{"formula": "c-Si", "case": "(Sb_Si + Zn_Si) complex, charge 0, spin 1/2, about Cs symmetry, nucleus: Si with 4 Si at 2.35 to 2.36 Å, 3.79 Å from the atom with the most spin, mean of 2 alike, the higher in isotropic coupling's size of 2 such", "xc": "r2SCAN on HSE06 geometries", "remark": "probably depends on the cell's size; the isotropic part lacks core polarization", "A_iso(²⁹Si) [MHz]": -7.75, "anisotropic ²⁹Si hyperfine constant b (A∥ = a + 2b) [MHz]": -2.72}
{"formula": "β-Si₃N₄", "case": "point defect Fe_Si, charge +1, spin 5/2, about Cs symmetry, nucleus: Si with 4 N at 1.72 to 1.74 Å, 3.1 Å from the atom with the most spin, mean of 2 alike", "xc": "PBEsol on HSE06 geometries", "remark": "a state with opposed spins is lower; not HSE06's ground state; not a gapped ground state in this method; the isotropic part lacks core polarization", "A_iso(²⁹Si) [MHz]": -2.62, "anisotropic ²⁹Si hyperfine constant b (A∥ = a + 2b) [MHz]": -0.54}
{"formula": "alpha-quartz SiO₂", "sg": "P3₂21", "case": "(C_O + C_O) complex, charge -1, spin 1/2, about C1 symmetry, nucleus: Si with 3 O at 1.63 to 1.66 Å and 1 C at 1.80 Å, 2.83 Å from the atom with the most spin", "xc": "PBEsol on HSE06 geometries", "remark": "the isotropic part lacks core polarization", "A_iso(²⁹Si) [MHz]": 20.5, "anisotropic ²⁹Si hyperfine constant b (A∥ = a + 2b) [MHz]": -2.91}
{"formula": "4H-SiC", "case": "point defect F_C, 4H polytype, charge +2, spin 1/2, on the quasi-cubic site of C, about Cs symmetry, nucleus: Si with 3 C at 1.82 to 1.84 Å, with the most spin, mean of 2 alike", "xc": "r2SCAN on HSE06 geometries", "remark": "this charge is never the stable one; the isotropic part lacks core polarization", "A_iso(²⁹Si) [MHz]": -142, "anisotropic ²⁹Si hyperfine constant b (A∥ = a + 2b) [MHz]": -32.8}
{"formula": "Si2N2O", "sg": "Cmc21", "case": "N on O's site next to a vacancy of O, charge 0, spin 1/2, about Cs symmetry, nucleus: Si with 1 O at 1.63 Å and 3 N at 1.72 Å, 4.16 Å from the atom with the most spin, mean of 2 alike", "xc": "r2SCAN on HSE06 geometries", "remark": "the isotropic part lacks core polarization", "A_iso(²⁹Si) [MHz]": -6.56, "anisotropic ²⁹Si hyperfine constant b (A∥ = a + 2b) [MHz]": -0.87}
{"formula": "zinc-blende SiGe", "sg": "F-43m", "case": "Cu on Si's site, an ordered alloy, charge -2, spin 1/2, about Cs symmetry, nucleus: Si with 4 Ge at 2.41 Å, 5.88 Å from the atom with the most spin, mean of 2 alike", "xc": "hybrid DFT (HSE06)", "remark": "the isotropic part lacks core polarization", "A_iso(²⁹Si) [MHz]": -28.7, "anisotropic ²⁹Si hyperfine constant b (A∥ = a + 2b) [MHz]": -4.56}